Computed values

Task: estimate the WC result for K2 Nb1 O6 Ta1 [Imm2, orthorhombic] (remark: doubtful: the cell and its end members may not have kept one structure).
Answer: KNbO₃–KTaO₃ mixing energy (Amm2 endmembers as reference) 3.660 meV atom⁻¹